Computed values

Po3Bi2 [R-3m], sheet, 2 layers / HSE06+D3(BJ) / conduction band minimum below the vacuum level: 4.5 eV
Al3P2As [Cmc21], Pb substituting for Al (site 2 of 3), 1 in 36 / HSE06 / substitutional energy: 2.8 eV
CaSO4 [P6422], Ta substituting for S, 1 in 6 / r²SCAN / total magnetization of the cell: 1 Bohr magnetons / largest single-site spin moment (m<sub>max</sub>): 0.167 Bohr magnetons
RuLaNAs [P4/nmm], neutral point defect V<sub>N</sub>, 32-atom simulation cell / r²SCAN / largest displacement of a host atom: 0.249 angstrom
GaCu<sub>6</sub>Mn [Amm2], point defect Sn<sub>Ga</sub>, 1/4 substitution / optPBE-vdW / mean density of states in a window of roughly ±0.4 eV centred on E<sub>F</sub>: 0.426 states/eV per atom / total magnetization of the cell: 0.018 Bohr magnetons / largest single-site spin moment (m<sub>max</sub>): 3.564 Bohr magnetons
PbLi<sub>2</sub>Na<sub>2</sub>Sb<sub>2</sub> [R-3m] / HSE06 / calculated direct band gap: 1.319 eV / directionally averaged hole effective mass (harmonic mean): 0.422 m_e
ScSe2 [C2/m], (001) surface, 10.4 Å film / HISS / calculated direct band gap: 2.436 eV
Zn<sub>4</sub>HgS<sub>3</sub>Se<sub>2</sub> [Imm2], (100) facet, film thickness 7.9 Å / MS0 / ionization energy: 5.8 eV